Calculated properties

crystal & method & energy from the start [eV] \\
\hline
Si: the Si(001) surface with 1 P and 1 H added, and 3 Si removed, structure 032217 & PBEsol & -2.00 \\